Simulation summary

crystal & case & theory & remark & ⁶³Cu quadrupole coupling constant C$_Q$ [MHz] \\
\hline
alpha-aluminum oxide & defect pair of nitrogen at the oxygen position and the copper interstitial, charge +3, spin 3/2, about C1 symmetry, nucleus: Cu with 5 O at 1.91 to 1.98 Å, 1 N at 1.93 Å and 1 Al at 2.28 Å, part of the defect, 1.93 Å from the atom with the most spin & PBEsol on HSE06 geometries & not checked against measurements & 26.3 \\